{"formula": "NH4Ge3O4(BO4)", "sg": "#2", "case": "holes", "xc": "HSE06 with spin–orbit coupling", "remark": "The holes are so heavy that they may hop rather than move in bands, which the calculation assumes", "Seebeck coefficient at 300 K (doping 1e+18 per cm³) [μV/K]": 743, "Seebeck coefficient at 300 K (doping 1e+19 per cm³) [μV/K]": 545, "Seebeck coefficient at 300 K (doping 1e+20 per cm³) [μV/K]": 346, "Seebeck coefficient at 300 K (doping 1e+21 per cm³) [μV/K]": 138}
{"formula": "ZnSe", "sg": "R3m", "case": "holes", "xc": "r²SCAN with spin–orbit coupling", "Seebeck coefficient at 300 K (doping 1e+18 per cm³) [μV/K]": 490, "Seebeck coefficient at 300 K (doping 1e+19 per cm³) [μV/K]": 299, "Seebeck coefficient at 300 K (doping 1e+20 per cm³) [μV/K]": 136, "Seebeck coefficient at 300 K (doping 1e+21 per cm³) [μV/K]": 37}